transjordanite (dinickel phosphide), at the r2SCAN equilibrium geometry
functional: r²SCAN + Boltzmann transport with a constant relaxation time
remark: this method missed its lab check on Hall coefficients for a constant mean free path; a component's sign depends on the scattering that is assumed
weak-field ordinary Hall coefficient at 295 K with the magnetic field along the a axis: 1.55 ×10⁻¹⁰ m³/C
R_H (ordinary, B → 0, B ∥ c, T = 295 K, negative if electron-like): -0.211 ×10⁻¹⁰ m³/C
directionally averaged low-field Hall coefficient R_0 at T = 295 K: 0.963 ×10⁻¹⁰ m³/C

LaNiGa (space group P21/c), r2SCAN structure, axes a < b < c
functional: r²SCAN + spin-orbit coupling + Boltzmann transport with a constant relaxation time
remark: the same calculation in r2SCAN missed its lab check on Hall coefficients for a constant mean free path
directionally averaged low-field Hall coefficient R_0 at T = 295 K: 0.312 ×10⁻¹⁰ m³/C

WC-type niobium nitride
functional: r²SCAN + Boltzmann transport with electron-phonon scattering
remark: this method missed its lab check on Hall coefficients for a constant mean free path
weak-field ordinary Hall coefficient at 295 K with the magnetic field along the a axis: 129 ×10⁻¹⁰ m³/C
R_H (ordinary, B → 0, B ∥ c, T = 295 K, negative if electron-like): 95.2 ×10⁻¹⁰ m³/C
directionally averaged low-field Hall coefficient R_0 at T = 295 K: 118 ×10⁻¹⁰ m³/C
lattice-scattering-limited Hall mobility at 295 K based on averages over directions: 290 cm²/Vs

ZrNi4P2 (space group P42/mnm), r2SCAN structure
functional: r²SCAN + spin-orbit coupling + Boltzmann transport with a constant mean free path
remark: the same calculation in r2SCAN missed its lab check
weak-field ordinary Hall coefficient at 295 K with the magnetic field along the a axis: 0.776 ×10⁻¹⁰ m³/C
R_H (ordinary, B → 0, B ∥ c, T = 295 K, negative if electron-like): -0.097 ×10⁻¹⁰ m³/C
directionally averaged low-field Hall coefficient R_0 at T = 295 K: 0.485 ×10⁻¹⁰ m³/C

AuCu3-type YTl3 (space group Pm-3m), r2SCAN structure
functional: HSE06 + Boltzmann transport with a constant mean free path
remark: the same calculation in r2SCAN missed its lab check; the mean Hall coefficient's sign depends on the scattering that is assumed
low-field Hall coefficient R_0 at T = 295 K: 0.475 ×10⁻¹⁰ m³/C

BaPd5 (space group P6/mmm), at the r2SCAN equilibrium geometry
functional: LAK + Boltzmann transport with a constant relaxation time
remark: the same calculation in r2SCAN missed its lab check on Hall coefficients for a constant mean free path; a component's sign depends on the scattering that is assumed
weak-field ordinary Hall coefficient at 295 K with the magnetic field along the a axis: -1.88 ×10⁻¹⁰ m³/C
R_H (ordinary, B → 0, B ∥ c, T = 295 K, negative if electron-like): 1.14 ×10⁻¹⁰ m³/C
directionally averaged low-field Hall coefficient R_0 at T = 295 K: -0.875 ×10⁻¹⁰ m³/C

Zr2Au2In (space group P4/mbm), at the r2SCAN equilibrium geometry
functional: LAK + Boltzmann transport with a constant relaxation time
remark: the same calculation in r2SCAN missed its lab check on Hall coefficients for a constant mean free path; a component's sign depends on the scattering that is assumed; so anisotropic that a polycrystal's value can lie far from the mean
weak-field ordinary Hall coefficient at 295 K with the magnetic field along the a axis: -0.819 ×10⁻¹⁰ m³/C
R_H (ordinary, B → 0, B ∥ c, T = 295 K, negative if electron-like): -9.42 ×10⁻¹⁰ m³/C
directionally averaged low-field Hall coefficient R_0 at T = 295 K: -3.69 ×10⁻¹⁰ m³/C

V2Al5Ge5 (space group Cmcm), r2SCAN-optimized geometry with lattice parameters a < c < b
functional: PBEsol + Boltzmann transport with a constant relaxation time
remark: the same calculation in r2SCAN missed its lab check on Hall coefficients for a constant mean free path; the mean Hall coefficient's sign depends on the scattering that is assumed
weak-field ordinary Hall coefficient at 295 K with the magnetic field along the a axis: 1.29 ×10⁻¹⁰ m³/C
low-field Hall coefficient R_0 for H ∥ b at T = 295 K: 0.719 ×10⁻¹⁰ m³/C
R_H (ordinary, B → 0, B ∥ c, T = 295 K, negative if electron-like): 9.91 ×10⁻¹⁰ m³/C
directionally averaged low-field Hall coefficient R_0 at T = 295 K: 3.97 ×10⁻¹⁰ m³/C

Ni3Bi2Se2 (space group C2/m), r2SCAN structure, axes c < b < a
functional: HSE06 + Boltzmann transport with a constant mean free path
remark: the same calculation in r2SCAN missed its lab check
directionally averaged low-field Hall coefficient R_0 at T = 295 K: 2.05 ×10⁻¹⁰ m³/C

shandite-type Rh3Pb2S2, at the r2SCAN equilibrium geometry
functional: LAK + Boltzmann transport with a constant relaxation time
remark: the same calculation in r2SCAN missed its lab check on Hall coefficients for a constant mean free path
weak-field ordinary Hall coefficient at 295 K with the magnetic field along the a axis: -4.72 ×10⁻¹⁰ m³/C
R_H (ordinary, B → 0, B ∥ c, T = 295 K, negative if electron-like): 1.12 ×10⁻¹⁰ m³/C
directionally averaged low-field Hall coefficient R_0 at T = 295 K: -2.77 ×10⁻¹⁰ m³/C

La2Ni3 (space group Cmce), r2SCAN-optimized geometry with lattice parameters a < c < b
functional: r²SCAN + spin-orbit coupling + Boltzmann transport with a constant mean free path
remark: the same calculation in r2SCAN missed its lab check; the mean Hall coefficient's sign depends on the scattering that is assumed
weak-field ordinary Hall coefficient at 295 K with the magnetic field along the a axis: -0.448 ×10⁻¹⁰ m³/C
low-field Hall coefficient R_0 for H ∥ b at T = 295 K: 1.72 ×10⁻¹⁰ m³/C
R_H (ordinary, B → 0, B ∥ c, T = 295 K, negative if electron-like): -3.23 ×10⁻¹⁰ m³/C
directionally averaged low-field Hall coefficient R_0 at T = 295 K: -0.652 ×10⁻¹⁰ m³/C

Hf5Sn4 (space group P63/mcm), at the r2SCAN equilibrium geometry
functional: HSE06 + Boltzmann transport with a constant mean free path
remark: the same calculation in r2SCAN missed its lab check; so anisotropic that a polycrystal's value can lie far from the mean
weak-field ordinary Hall coefficient at 295 K with the magnetic field along the a axis: 3.23 ×10⁻¹⁰ m³/C
R_H (ordinary, B → 0, B ∥ c, T = 295 K, negative if electron-like): 3.14 ×10⁻¹⁰ m³/C
directionally averaged low-field Hall coefficient R_0 at T = 295 K: 3.20 ×10⁻¹⁰ m³/C

Li3Tl (space group Fm-3m), at the r2SCAN equilibrium geometry
functional: r²SCAN + spin-orbit coupling + Boltzmann transport with a constant mean free path
remark: the same calculation in r2SCAN missed its lab check
low-field Hall coefficient R_0 at T = 295 K: 0.626 ×10⁻¹⁰ m³/C

InMo6S8 (space group R-3), r2SCAN structure
functional: HSE06 + Boltzmann transport with a constant mean free path
remark: the same calculation in r2SCAN missed its lab check; the mean Hall coefficient's sign depends on the scattering that is assumed
weak-field ordinary Hall coefficient at 295 K with the magnetic field along the a axis: 2.13 ×10⁻¹⁰ m³/C
R_H (ordinary, B → 0, B ∥ c, T = 295 K, negative if electron-like): 17.3 ×10⁻¹⁰ m³/C
directionally averaged low-field Hall coefficient R_0 at T = 295 K: 7.20 ×10⁻¹⁰ m³/C

Li2CdSn (space group Fm-3m), at the r2SCAN equilibrium geometry
functional: r²SCAN + Boltzmann transport with a constant mean free path
remark: this method missed its lab check; the lattice has imaginary phonons at 295 K in one or more functionals; the mean Hall coefficient's sign depends on the scattering that is assumed; the bands' parts of the mean Hall coefficient nearly cancel, so unequal scattering could change even its sign
low-field Hall coefficient R_0 at T = 295 K: 1.26 ×10⁻¹⁰ m³/C

Ca2Ni12As7 (space group P-6), at the r2SCAN equilibrium geometry
functional: LAK + Boltzmann transport with a constant relaxation time
remark: the same calculation in r2SCAN missed its lab check on Hall coefficients for a constant mean free path; the mean Hall coefficient's sign depends on the scattering that is assumed; so anisotropic that a polycrystal's value can lie far from the mean
weak-field ordinary Hall coefficient at 295 K with the magnetic field along the a axis: 2.00 ×10⁻¹⁰ m³/C
R_H (ordinary, B → 0, B ∥ c, T = 295 K, negative if electron-like): -4.07 ×10⁻¹⁰ m³/C
directionally averaged low-field Hall coefficient R_0 at T = 295 K: -0.020 ×10⁻¹⁰ m³/C